Calculated properties

When gaseous Cu(PF3) (name: (trifluorophosphine)copper) is calculated with binary-encounter-Bethe (BEB) theory on G0W0 levels//ωB97X-D3(BJ) (remark: not checked against measurements), the peak total electron-impact ionisation cross-section is 10.5 Å² and the electron energy E_max at peak ionization cross section is 104 eV.
When gaseous BCl(OMe) (name: chloro(methoxo)boron) is calculated with binary-encounter-Bethe (BEB) theory on G0W0 levels//ωB97X-D3(BJ) (remark: this method missed its lab check), the peak total electron-impact ionisation cross-section is 9.74 Å².
When gaseous WO2(NMe2)2 (name: bis(dimethylamido)dioxotungsten) is calculated with binary-encounter-Bethe (BEB) theory on G0W0 levels//ωB97X-D3(BJ) (remark: not checked against measurements), the peak total electron-impact ionisation cross-section is 24.6 Å² and the electron energy E_max at peak ionization cross section is 79 eV.
When gaseous BeMe2 (name: dimethylberyllium) is calculated with binary-encounter-Bethe (BEB) theory on G0W0 levels//ωB97X-D3(BJ) (remark: this method missed its lab check), the peak total electron-impact ionisation cross-section is 8.58 Å².
We ran binary-encounter-Bethe (BEB) theory on Hartree-Fock orbitals with an ωB97M-V threshold on gaseous Ge(OH)4 (name: tetrahydroxygermane) (remark: this method missed its lab check) and found that its peak total electron-impact ionisation cross-section is 9.46 Å².
We ran binary-encounter-Bethe (BEB) theory on Hartree-Fock orbitals with an ωB97M-V threshold on gaseous GaH(OMe)2 (name: hydridodimethoxogallium) (remark: this method missed its lab check) and found that its peak total electron-impact ionisation cross-section is 11.6 Å².
We ran binary-encounter-Bethe (BEB) theory on G0W0 levels//ωB97X-D3(BJ) on gaseous SiEtF2 (name: ethyldifluorosilicon) (remark: this method missed its lab check) and found that its peak total electron-impact ionisation cross-section is 10.7 Å².
When gaseous LaCl2 (name: lanthanum dichloride) is calculated with binary-encounter-Bethe (BEB) theory on G0W0 levels//ωB97X-D3(BJ) (remark: not checked against measurements), the peak total electron-impact ionisation cross-section is 13.9 Å² and the electron energy E_max at peak ionization cross section is 60 eV.